Calculations on AgPS3 (#12) with DFT (r2SCAN) yield a band gap E_g neglecting spin-orbit coupling (r2SCAN) of 1.57 eV.

With DFT (r2SCAN), we obtain for Ga2NiY6 (#189) an Y 4d PDOS per atom integrated over occupied states of 2.0, a barycentre of the filled part of the Y 4d band referenced to the Fermi energy of -1.31 eV, a Ni 3d PDOS per atom integrated over occupied states of 8.8, a barycentre of the filled part of the Ni 3d band referenced to the Fermi energy of -1.96 eV, a Ga 4s PDOS per atom integrated over occupied states of 1.2 and a barycentre of the filled part of the Ga 4s band referenced to the Fermi energy of -5.97 eV.